SnGe<sub>2</sub>SiTe<sub>2</sub>S<sub>6</sub> (P1, #1) | MACE-MPA-0+D3(BJ) (machine-learned potential) | formation energy: -0.36 eV per atom
chalcopyrite copper aluminum selenide | DD-RSH-CAM | theoretical largest eigenvalue gap in the neighborhood of the Fermi level: 2.876 eV | theoretical energy gap between occupied and unoccupied states: 2.876 eV [experiment: band gap = 2.7 eV (chalcopyrite, 298 K)]
La<sub>6</sub>CSb<sub>2</sub>, film with its surfaces parallel to the (111) planes, slab thickness of about 12 Å, surface indexed in the ordered cell | HSE12s | density of states N(E) averaged over approximately E<sub>F</sub> ± 0.2 eV: 0.961 states/eV per atom
V2Sn2S3Se5 (Cm), sheet, 2 layers | rVV10 (remark: doubtful) | workfunction: 5.80 eV
Al<sub>2</sub>BAs<sub>3</sub> (I-4m2, #119) | HSE06 hybrid DFT | theoretical minimum vertical band gap: 1.606 eV
Sr<sub>2</sub>MgZn (P4/mmm, #123), (110)-oriented surface, 8.2 Å thick film | rMS-RPBEl (remark: doubtful: it includes the strain energy of another functional's geometry) | surface energy: 0.49 J/m²
ZnCuMo<sub>2</sub>O<sub>8</sub> (P-1, #2) | MACE-MPA-0 (machine-learned potential) | K<sub>0</sub>: 57 GPa
BaCuBi (P-6m2, #187), Cd<sub>Cu</sub>, 1 out of 8 | HSE06 hybrid DFT | substitution energy E<sub>sub</sub>: 0.34 eV
LaPd4In2 (I4/mmm), (101) surface, 8.7 Å film | MACE-MPA-0 (machine-learned potential) | surface energy: 0.88 J/m²
CdTe (cadmium(II) telluride) (Pnma, #62), (001)-oriented surface, 15.3 Å thick film | r2SCAN meta-GGA | theoretical band-gap energy: 1.43 eV [experiment: bulk CdTe (cubic, F-43m): band gap = 1.45 eV]
Sr<sub>3</sub>PbTe<sub>4</sub> (P4/mmm, #123) | evGW0@r2SCAN | theoretical largest eigenvalue gap in the neighborhood of the Fermi level: 1.838 eV | theoretical energy gap between occupied and unoccupied states: 1.838 eV
CdZn<sub>4</sub>S<sub>2</sub>Se<sub>3</sub> (Imm2, #44), I<sub>S</sub> (next to 4 Zn), 1 out of 6 | GAM (remark: doubtful: it includes the strain energy of another functional's geometry) | substitution energy E<sub>sub</sub>: 1.66 eV
Hf<sub>2</sub>Zr<sub>4</sub>PtAu<sub>3</sub>Ni<sub>2</sub>Al<sub>6</sub> (Cm, #8) | DFT-LDA (remark: doubtful: it includes the strain energy of another functional's geometry) | energy of mixing ΔE<sub>mix</sub> (reference states: HfZr<sub>2</sub>Pt<sub>2</sub>NiAl<sub>3</sub> and HfZr<sub>2</sub>Au<sub>2</sub>NiAl<sub>3</sub>, both in space group Amm2): 2.410 meV atom⁻¹
Tl<sub>2</sub>TiFCl<sub>4</sub> (P4/mmm, #123), S<sub>Cl</sub>, 1 out of 16 | DFT (PBEsol) | density of states N(E) averaged over approximately E<sub>F</sub> ± 0.4 eV: 0.357 states/eV per atom | spin polarisation near the Fermi level: 89.19 % | net spin magnetic moment per cell: 3 μB | max. atomic spin moment m<sub>s</sub>: 0.651 μB
Ga3Al4P6As (Cm) | r2SCAN meta-GGA | unit-cell parameter a: 16.94 Å | b: 3.886 Å | unit-cell edge length c: 9.517 Å
LiPdH (P4/mmm, #123), neutral Va<sub>Li</sub>, 48-atom supercell | HISS | density of states N(E) averaged over approximately E<sub>F</sub> ± 0.4 eV: 0.102 states/eV per atom
CdGa4Sb4Se (Cm), S substituting for Sb (site 2 of 4), 1 in 12 | GAM | substitution energy E<sub>sub</sub>: 0.08 eV
CoRu<sub>3</sub>Cu<sub>2</sub>Al<sub>6</sub> (I4mm, #107) | PET-OMat-S (machine-learned potential) | formation energy: -0.54 eV per atom
ilmenite-type ZnSiO3 (R-3), Cd substituting for Si, 1 in 14 | r2SCAN+D3(BJ) | net spin magnetic moment per cell: 2 μB | max. atomic spin moment m<sub>s</sub>: 0.230 μB
CuGaCl<sub>2</sub>I<sub>2</sub> (P1, #1), Te<sub>Cl</sub> (site 1 of 2), 1 out of 12 | r2SCAN+D4 | net spin magnetic moment per cell: 1 μB | max. atomic spin moment m<sub>s</sub>: 0.329 μB
Mg<sub>4</sub>In<sub>4</sub>Sn (I4/mmm, #139) | DFT (PBEsol) | frequency of the lowest Γ-point optical mode (negative values denote imaginary frequencies): 45.35 cm-1
Zr<sub>2</sub>CoNi (P2<sub>1</sub>/m, #11), (100)-oriented surface, 9.8 Å thick film | DFT (PBEsol) | surface energy: 1.71 J/m²
MgZrGa2 (P4/mmm), neutral Ga vacancy, 32-atom cell, from the pure elements | r2SCAN meta-GGA | formation energy: 1.57 eV
Cu<sub>2</sub>SnCl<sub>6</sub>, Pd<sub>Cu</sub> in a sheet, 1 out of 8 | DFT (PBEsol) (remark: doubtful: the moment doesn't fit the electron count, so bands are partly filled on this k-mesh) | net spin magnetic moment per cell: 1.497 μB | max. atomic spin moment m<sub>s</sub>: 0.901 μB
MgHg<sub>2</sub>Zn<sub>2</sub>Te<sub>5</sub> (R3m, #160) | PET-OMAD-S (machine-learned potential) | frequency of the lowest Γ-point optical mode (negative values denote imaginary frequencies): 15.28 cm-1
Sc<sub>3</sub>Zr (P6<sub>3</sub>/mmc, #194), (0001)-oriented surface, 7.6 Å thick film | HSE06 hybrid DFT | theoretical band-gap energy: 0.00 eV
Tl<sub>2</sub>HSBr (P2<sub>1</sub>/m, #11), (100)-oriented surface, 18.0 Å thick film | r2SCAN meta-GGA | electron affinity χ: 2.85 eV
Ga3B3NAs5 (P2), neutral B vacancy (next to 4 As), 24-atom cell | DFT (PBEsol) | theoretical energy gap between occupied and unoccupied states: 0.000 eV
2H-ScCuO2 (P63/mmc), Hf substituting for Sc, 1 in 8 | rev-vdW-DF2 | theoretical largest eigenvalue gap in the neighborhood of the Fermi level: 2.253 eV | theoretical energy gap between occupied and unoccupied states: 0.000 eV [experiment: undoped ScCuO2 (phase not stated): band gap = 3.5 eV]
ScPd<sub>2</sub>Ga (P6<sub>3</sub>/mmc, #194) | r2SCAN+SOC | density of states N(E) averaged over approximately E<sub>F</sub> ± 0.2 eV: 0.606 states/eV per atom
NaHgSe (C2/m, #12), (010)-oriented surface, 10.7 Å thick film | DFT-LDA | ionisation energy: 5.13 eV
Zr6CoSn2 (P-62m), Sc substituting for Zr (13-fold site), 1 in 18 | r2SCAN+SOC | density of states N(E) averaged over approximately E<sub>F</sub> ± 0.4 eV: 0.969 states/eV per atom